Computed values

Q: What does transition-state theory on r2SCAN on r2SCAN+rVV10 geometries give for one HCl molecule in amorphous Si4O5N2 (remark: not checked against measurements; a learned potential made the glass; for the intact gas, which may also react with the glass; uncertain by an order of magnitude or more; a real film may be far more permeable; in some cells a lower path may be missing, or the top is approximate, as no saddle converged)?
A: The base-10 logarithm of the dilute-gas permeability P in mol/(m s Pa) at 25 °C, median across 5 cells is -68.6, the base-10 logarithm of the dilute-gas permeability P in mol/(m s Pa) at 200 °C, median across 5 cells is -49.1, the base-10 logarithm of the dilute-gas permeability P in mol/(m s Pa) at 400 °C, median across 5 cells is -39.2 and the base-10 logarithm of the dilute-gas permeability P in mol/(m s Pa) at 900 °C, median across 5 cells is -29.1.

Task: estimate the transition-state theory on r2SCAN+rVV10 result for one triplet O2 molecule in amorphous phase of HfSiO4 (remark: not checked against measurements; a learned potential made the glass; the search can miss sites where the gas takes an electron or reacts; uncertain by an order of magnitude or more; a real film may be far more permeable; in some cells the energy may include a settling of the glass).
Answer: base-10 logarithm of the dilute-gas permeability P in mol/(m s Pa) at 25 °C, median across 5 cells -38.3, base-10 logarithm of the dilute-gas permeability P in mol/(m s Pa) at 200 °C, median across 5 cells -29.9, base-10 logarithm of the dilute-gas permeability P in mol/(m s Pa) at 400 °C, median across 5 cells -25.5 and base-10 logarithm of the dilute-gas permeability P in mol/(m s Pa) at 900 °C, median across 5 cells -21.0